First-principles data

A mercury-on-silicon substitution in zinc-blende Si<sub>0.5</sub>Ge<sub>0.5</sub> (F-43m) (an ordered alloy, charge -1, spin 1/2, about Cs symmetry, nucleus: Hg with 4 Ge at 2.50 to 2.63 Å, part of the defect, 2.63 Å from the atom with the most spin) was studied in hybrid DFT (HSE06) (remark: sensitive to the k-mesh; the isotropic part lacks core polarization), where its smallest principal ¹⁹⁹Hg hyperfine interaction constant by absolute value equals -98.6 MHz, its ¹⁹⁹Hg hyperfine tensor eigenvalue of intermediate absolute value equals -514 MHz and its largest-magnitude principal value of the ¹⁹⁹Hg hyperfine tensor equals -521 MHz.